Computed values

AlCu11La in C2/m | r2SCAN | colour CIELAB (L*): 83 | colour CIELAB (a*): 5 | colour CIELAB (b*): 6 | colour CIELAB (C*): 8